When an O atom (bonded to 1 In, 1 Ga and 1 Zn; 3.62 Å from the defect) at interstitial H (charge -1; as H on metal; nearest metals In at 1.8 Å, Ga at 3.0 Å, Ga at 3.0 Å, In at 3.0 Å and Zn at 3.1 Å) in amorphous InGaZnO4 of low density (4.75 g/cm³) is calculated with r2SCAN meta-GGA (remark: not checked against measurements; a learned potential made the glass; usually not the lowest form at this charge; without the cell's charged background, about 0.2 eV higher per unit of positive charge; with the core hole its sign may differ), the initial-state O 1s core-level binding energy shift relative to the O average in the defect-free film is -0.53 eV and the O 1s BE shift (initial state only, same atom, defective minus pristine) is -0.20 eV. We ran rev-vdW-DF2 on the reaction 15/4 Cu(s) + SiH4(g) → 1/4 Cu15Si4(s) + 2 H2(g) (remark: not checked against measurements) and found that its electronic reaction energy ΔE_r is -0.49 eV, its reaction free energy at 200 °C with each gas at 1 bar is -1.08 eV, its reaction free energy at 300 °C with each gas at 1 bar is -1.19 eV and its reaction free energy at 400 °C with each gas at 1 bar is -1.31 eV. We ran r²SCAN on HSE06 geometries on the O self-interstitial in bixbyite In₂O₃ (Ia3̄) (charge +1, spin 1/2, about C1 symmetry, nucleus: In with 6 O at 2.08 to 2.21 Å, 3.15 Å from the atom with the most spin) and found that its ¹¹⁵In nuclear quadrupole coupling constant is 154 MHz and its net spin within the atom's Voronoi cell is -0.001 electrons. When W(CO)₅ + HI → WHI(CO)₅ (gas phase, oxidative addition) is calculated with CCSD(T)//ωB97X-D3(BJ) (remark: the same calculation in ωB97M-V missed its lab check on transition metals' reaction enthalpies), the ΔH_r(T = 298 K) is -145.5 kJ/mol. When gaseous Ge(NCO)4 (name: tetrakis(isocyanato)germane) is calculated with binary-encounter-Bethe (BEB) theory on Hartree-Fock orbitals with an ωB97M-V threshold (remark: not checked against measurements), the electron-impact total ionization cross section (TICS) at 100 eV is 17.2 Å², the electron-impact total ionization cross section (TICS) at 200 eV is 14.9 Å², the electron-impact total ionization cross section (TICS) at 500 eV is 9.34 Å² and the electron-impact total ionization cross section (TICS) at 1000 eV is 5.82 Å². When perovskite-type CaHfO₃ ((111)-oriented film under +2% biaxial strain, space group P21/c, pseudocubic setting with a ≤ b ≤ c) is calculated with r²SCAN+rVV10 (remark: this method missed its lab check; r2SCAN+rVV10 missed a lab check of how strain shifts anatase's soft mode), the soft TO mode frequency for E ∥ a is 185 cm-1, the frequency of the soft mode polarized along b is 185 cm-1, the frequency of the soft mode polarized along c is 88 cm-1, the soft-mode dielectric strength normalised to the sum over all polar phonons (E ∥ a) is 0.19, the fractional soft-mode contribution to ε_ion along b is 0.19 and the Δε_soft/ε_ion along c is 0.27. We ran PBEsol ΔSCF on r²SCAN+rVV10 geometries on a surface Hf atom (bonded to 4 O and 2 F, and to F of the adsorbate; 0.9 Å below the adsorbate-free surface's top heavy atom) beside reacted HF (split into F (on Hf) and H (on O)) on (001) facet of monoclinic-phase HfO₂, fluorinated to 7.6 bridging F per nm² (at a coverage of 0.95/nm²) (remark: its lab check passed, but had no case like this; one of several forms of this termination; the surface is metastable, as it has a lower form; its calibration, in a metal, may not carry over; other products may be lower; less sure for a transition metal in a compound) and found that its Hf 4f7/2 core-level binding energy (CLBE, from the surface's pre-adsorption vacuum level, aligned to one measured peak) is 22.62 eV. We ran rev-vdW-DF2 on gaseous Ce(C5HMe4)3 (C5HMe4 has SMILES Cc1c(C)c(C)[cH-]c1C) (from the crystal with space group R-3, 2 formula units per primitive cell) and found that its permanent dipole moment is 0.03 D, its smallest harmonic vibrational wavenumber ν̃_min is 35 cm-1 and its mean Ce–C bond distance is 2.838 Å. When one Kr atom on free-standing monolayer h-BN with a triangular nine-atom hole (six B and three N) whose 9 rim atoms each carry one H is calculated with transition-state theory on r²SCAN+rVV10 (remark: not checked against measurements; rough, by a factor of ten or more; no tunnelling), the log₁₀ of the per-pore translocation rate in s⁻¹ from gas at 25 °C and 1 bar is 3.5, the decadic logarithm of the pre-exponential factor for sheet penetration (s⁻¹ per opening, free-gas reference at 1 bar, 25 °C) is 6.1, the log₁₀ of the per-pore translocation rate in s⁻¹ from gas at 400 °C and 1 bar is 5.1 and the decadic logarithm of the pre-exponential factor for sheet penetration (s⁻¹ per opening, free-gas reference at 1 bar, 400 °C) is 6.3. We ran r²SCAN+rVV10 on scandium-doped AlN, hexagonal BN-like polymorph with planarity enforced, 33.3% cation-site doping (epitaxially strained to the (0001) plane of the wurtzite phase at 0% biaxial strain, single Al₃₂Sc₁₆N₄₈ SQS) and found that its V/N_cation is 20.64 Å^3, its c/a axial ratio is 1.374 and its average in-plane stress (positive = tensile, negative = compressive) is -25.7 GPa. We ran r²SCAN + T-matrix on N-site F in wurtzite GaN (charge state 0, optimized geometry with off-center F, similar to an interstitial-vacancy complex) (remark: not checked against measurements; rough, as an atom is too loosely held to be harmonic) and found that its resonant frequency of phonon–defect scattering is 2.0 THz. When the reaction Si-O + H2 → Si-H + H-O of one molecule with one Si-O bond in OSG (SiCOH) with two methyl groups per three Si atoms (modeled as Si₂₇C₁₈O₄₅H₅₄) (cleavage of one 1.63 Å bond chosen for a low-lying product, between an attacked Si bonded to 3 O and 1 C and a leaving O bridging 2 Si at an angle of 140°) is calculated with r²SCAN on r²SCAN+rVV10 geometries (remark: barely checked against measurements; the glass is a bond-switching model; probably about 0.2 eV too low, to judge by coupled cluster on molecules), the barrier height ΔE‡ relative to the infinitely separated molecule and glass is 2.55 eV and the activation barrier ΔE‡ referenced to the molecule's most stable precursor state at the bond is 2.58 eV. We ran r²SCAN+rVV10 on the reaction N-H* + Sn(NMe2)4 → N-Sn(NMe2)3* + HNMe2 (first ligand exchange) on AlN(10-10), with one NH2 on each top Al and one H on each top N (0.93 nm² cell) (remark: not checked against measurements) and found that its E_ads before reaction (negative = bound) is -0.87 eV, its reaction energy from separated reactants to separated products is -0.51 eV, its E_rxn at the most stable site found (separated products vs. separated reactants) is -0.83 eV, its E_rxn with the gaseous product still adsorbed, relative to the separated reactants is -0.66 eV and its desorption energy E_des (gaseous product) is 0.15 eV. We ran HSE06-D3(BJ)//r²SCAN+rVV10 on the reaction [C2H3O2]* + Ru(EtCp)(NC4H4) → EtCp* + [C2H3O2]Ru(NC4H4) (Ru(EtCp)(NC4H4) = (ethylcyclopentadienyl)(pyrrolyl)ruthenium) at a full inhibitor layer of acetic acid (bound by AcOH + OH* → C2H3O2* + H2O; 3.4 per nm²) on amorphous SiO₂ with 4.1 OH per 100 Å² of surface (slab cell with a surface area of 1.45 nm²) (remark: not checked against measurements; a higher saddle may lie on the way; from a constrained structure, not a true saddle; one patch of a glass that a learned potential made; the slab has a lower form) and found that its apparent barrier (transition state vs. separated reactants) is 2.14 eV and its activation energy from the adsorbed state is 2.91 eV. When gaseous AlHI2 (name: hydridodiiodoaluminium) is calculated with r²SCAN-D4//ωB97X-D3(BJ), the ionization energy (adiabatic) is 9.22 eV. When C interstitial migration in CuAu-I ordered In₀.₅Ga₀.₅As (P4̄m2) (an ordered alloy, path: the lowest for long-range travel within one plane, charge +2) is calculated with r2SCAN meta-GGA (remark: not checked against measurements), the diffusion barrier is 0.95 eV. When the reaction Sc(Me-amd)Cp2* → ScCp2* + Me-amd* on Al/Sc-terminated Al3Sc(111) (Me-amd: N,N'-dimethylacetamidinate) is calculated with harmonic transition-state theory on r²SCAN+rVV10//rev-vdW-DF2 (remark: the same calculation in rev-vdW-DF2 missed its lab check on barriers; only an estimate, as no saddle converged), the base-10 logarithm of the forward reaction rate constant in s⁻¹ at 200 °C is 9.0, the base-10 logarithm of the forward reaction rate constant in s⁻¹ at 300 °C is 9.6, the base-10 logarithm of the forward reaction rate constant in s⁻¹ at 400 °C is 10.0, the log10 of the site-normalized backward rate constant in s⁻¹ at unit coverages, 300 °C is 6.3 and the base-10 logarithm of the reactive sticking coefficient at 300 °C is 0.0. When gaseous SnMeCl⁻ (doublet, anion of: chloro(methyl)tin) is calculated with ωB97X-D3(BJ), the Sn–C distance is 2.220 Å, the Sn–Cl distance is 2.517 Å and the angle C-Sn-Cl is 91 degrees. When the gas-phase dissociative electron attachment e⁻ + MeSO3H → SO2(OH)⁻ + CH3 (parent molecule: methanesulfonic acid) is calculated with CCSD(T)//ωB97X-D3(BJ) (remark: not checked against measurements), the thermochemical threshold at 0 K is 0.03 eV. We ran transition-state theory on RPBE//r²SCAN+rVV10 on the reaction BH2* + H* → BH* + H2(g) (elimination from an adsorbed fragment; the group's H leaves with the other site's H) at neighbouring atoms of two dimers in one row (Ge-BH2 and Ge-H) on otherwise H-covered Si(001) with a (2×1) reconstruction (lateral cell area of 2.36 nm²) (remark: not checked against measurements; a lower path may exist; other bonds change too; the surface rearranged as it relaxed) and found that its decadic logarithm of the kinetic constant for passing over the barrier, k in s⁻¹, at 400 °C is -4.7, its decadic logarithm of the kinetic constant for passing over the barrier, k in s⁻¹, at 600 °C is -0.3, its decadic logarithm of the kinetic constant for passing over the barrier, k in s⁻¹, at 800 °C is 2.5 and its decadic logarithm of the kinetic constant for passing over the barrier, k in s⁻¹, at 1000 °C is 4.4. We ran r2SCAN meta-GGA on Ru at the Σ5 (310)[001] symmetric tilt grain boundary in fcc Rh (1.09 solute atoms per nm²) (remark: this method missed its lab check) and found that its min. E_seg, E(most stable segregation site) − E(most stable site in bulk Rh) is -0.09 eV. We ran RPBE on rescaled rev-vdW-DF2 geometries on outward diffusion of B at the Cu(111) surface (2.0 B atoms/nm², from its most stable site 2.15 to 4.3 Å deep to that up to 2.15 Å deep) (remark: not checked against measurements) and found that its zero-point-exclusive overall barrier height is 0.93 eV. When an N atom (in C8H24N4Ta; bonded to 2 C and Ta, and to Mo of the surface; N-C 1.45 to 1.47 Å, N-Ta 2.35 Å, N-surface Mo 2.19 Å) of reacted Ta(NMe2)5 (split into C8H24N4Ta (on Mo) and C2H6N (on Mo)) on uncovered (110) face of molybdenum (at a coverage of 0.89/nm²) is calculated with RPBE ΔSCF on r²SCAN+rVV10 geometries (remark: not checked against measurements; other products may be lower), the N 1s core-level shift (CLS) referenced to the average of the distinct N sites bonded to 2 C and Ta in a free Ta(NMe2)5 molecule, with the adsorbate-free substrate's work function added is 0.27 eV. When the reaction Mg (adatom) + Ga (top layer) → Mg (top layer) + Ga (adatom) (an adatom's exchange into the top layer) on clean GaP(110) (1.25 nm² cell) is calculated with ωB97M-V//r²SCAN+rVV10 (remark: not checked against measurements), the activation energy E_a is 1.24 eV and the ΔE‡_rev (referenced to an intermediate) is 1.16 eV. We ran ωB97M-V/SMD//B3LYP-D4 with no outer waters on [Ni(C₂H₂O₂S)(H₂O)₄](aq) (octahedral, triplet, ligand bound by 1 carboxyl O and 1 thiol S; ligand, in any protonation state: thioglycolate) and found that its ε_HOMO is -7.854 eV, its lowest unoccupied MO energy (orbital may be spatially diffuse) is 0.527 eV, its continuum-model energy of solvation is -237.9 kJ/mol and its total dipole moment is 20.33 D. When Ni-site Nb in NiSi₂ (Fm3̄m) is calculated with DFT (PBEsol) (remark: not checked against measurements), the relaxation volume ΔV_rel is 13.2 Å^3, the local magnetic moment on the solute atom is 0.0 μB, the total magnetization change on defect formation is 0.0 μB, the formation energy sensitivity to equibiaxial tensile strain in the (001) plane, ∂E_form/∂ε is -76 meV/% and the strain derivative of the defect formation energy under uniaxial tension along [100] is -22 meV/%. When the aqueous conversion of [Cu(C2H6O7P2)(H2O)3] (square pyramidal, doublet, ligand bound by 2 phosphoryl O, protonated at alcohol O and phosphoryl O ×2) to [Cu(C2H6O7P2)(H2O)4] (octahedral, doublet, ligand bound by 2 phosphoryl O, protonated at alcohol O and phosphoryl O ×2) (balanced by liquid water; ligand, in any protonation state: 1-hydroxyethane-1,1-diphosphonate) is calculated with PBE0-D3(BJ)/SMD//B3LYP-D4 with no outer waters (remark: not checked against measurements), the ΔG⦵ at 25 °C is 8.7 kJ/mol. When an O atom (bonded to 3 In and 1 Zn; 3.22 Å from the defect) at interstitial H (charge -1; as H on metal; nearest metals In at 1.7 Å, In at 3.1 Å, In at 3.3 Å, Ga at 3.6 Å and Zn at 3.7 Å) in amorphous mixed oxide of indium, gallium and zinc in the atomic proportions 3:1:2 is calculated with LAK on r²SCAN geometries (remark: such values missed their lab check; a learned potential made the glass; usually not the lowest form at this charge; the sign means little, as η is near 1), the ¹⁷O quadrupolar coupling constant C_Q is 2.49 MHz. When a surface O atom (bonded to H and 2 Al, and to In of the adsorbate; donating 2 H bonds to O; 0.1 Å above the adsorbate-free surface's top heavy atom) beside the adsorbed product of the step O-H* + InMe3 → O-InMe2* + CH4 on (0001)-oriented α-Al₂O₃ with its surface hydroxylated to 15.3 bridging OH per nm² (at a coverage of 0.73/nm²) is calculated with PBEsol ΔSCF on r²SCAN+rVV10 geometries (remark: its lab check passed, but had no case like this; the product may have lower forms), the O 1s core-level binding energy (CLBE, from the surface's pre-adsorption vacuum level, aligned to one measured peak) is 536.01 eV and the O 1s BE shift from the substrate signal is 1.67 eV. We ran HSE06 hybrid DFT on RhZrGe (Pnma) (DFT-r2SCAN optimised structure, b_0 < a_0 < c_0) and found that its specific Sharvin conductance, (001) plane is 0.456 ×10¹⁵ S/m², its specific Sharvin conductance, (100) plane is 0.350 ×10¹⁵ S/m², its specific Sharvin conductance, (010) plane is 0.451 ×10¹⁵ S/m², its specific Sharvin conductance, (110) plane is 0.431 ×10¹⁵ S/m², its specific Sharvin conductance, (101) plane is 0.410 ×10¹⁵ S/m² and its specific Sharvin conductance, (011) plane is 0.473 ×10¹⁵ S/m². We ran HISS on interstitial H near SiO₂ on Si-strained Si₀.₇₅Ge₀.₂₅(001) (6.8 Å deep in Si₀.₇₅Ge₀.₂₅ (interface 2), coordination 1 Ge + 1 Si in charge state +1, 1 Si in charge state -1) (remark: one site in one model; its depth differs with its charge; the same calculation in HSE06 missed its lab check) and found that its effective correlation energy U (negative for negative-U behavior), charge state 0 is -0.36 eV. When N-site P in beta-Si₃N₄ (P6₃/m) (-1 charge state, spin-1/2, at the N site with 3 Si neighbors at an average distance of 1.74 Å, near-C1 symmetry) is calculated with r²SCAN on HSE06 geometries (remark: this charge is never the stable one), the N↑ − N↓ summed over all N atoms is 0.36 electrons, the N↑ − N↓ summed over all P atoms is 0.01 electrons and the N↑ − N↓ summed over all Si atoms is 0.64 electrons.